Crystal & Space group & Functional & Lowest optical phonon at the zone centre (negative if imaginary) [cm⁻¹] \\
\hline
Ga$_{7}$NSb$_{6}$ & I$\bar{4}$m2 & PET-OMAD-S (machine-learned potential) & -77.42 \\
CaMgAsCl & R-3m & r2SCAN+D3(BJ) & 74.13 \\